Computed values

DFT-PBE gives Ga2AlN3 (Cc) a volume of 11 Å³ per atom. MACE-MPA-0+D3(BJ) (machine-learned potential) predicts that WMoSe4 (P-3m1) has a volume of 20 Å³ per atom.